O-site N in amorphous Ga-Zn mixed oxide ([Ga]:[Zn] = 1:5) (site: O, original bonds: Zn 1.90/1.95/1.99/2.06 Å, Fermi level: CBM, reference states: ½N2 and ½O2) was studied in DFT (r2SCAN) (remark: a learned potential made the glass; not checked against measurements, and a related check on crystals missed; a single hole may be bound too weakly; one site in one model), where its formation energy of the defect in the 0 charge state equals 4.39 eV.